| Formula | Case | Method | Remark | Energy to dissolve Si, consuming low cristobalite and producing monoclinic HfO$_2$ [eV per Si] |
|---|---|---|---|---|
| unsupported (101) nanosheet comprising 6 cationic layers of t-Hf$_{0.5}$Zr$_{0.5}$O$_2$ (P42/nmc) | indexed on a 3.6 × 3.6 × 5.2 Å cell, Hf and Zr in alternate planes, with 2 H2O taken up on each face, doped with 1 Si for Hf per 45 Å² cell, dopants in the middle layers | LDA on r2SCAN+rVV10 geometries | not checked against measurements | 0.583 |